First-principles data

PBEsol run on Sn3/Ru(0001), best structure from the search, no reaction with the substrate (remark: the same calculation in r2SCAN+rVV10 missed its lab check) finished: binding energy per atom against isolated adatoms (positive if bound) = 0.17 eV, energy to detach one atom as an isolated adatom = 0.32 eV